## 3C-SiC, Mo at the Si position (MoSi), 3C polytype, charge +1, spin 1/2, about D2d symmetry, nucleus: Si with 4 C at 1.88 to 1.89 Å, 6.18 Å from the atom with the most spin, mean of 8 alike
PBEsol on HSE06 geometries results
remark: the isotropic part lacks core polarization
isotropic part of the ²⁹Si hyperfine tensor: -2.26 MHz
b(²⁹Si) (A∥ = a + 2b): -0.18 MHz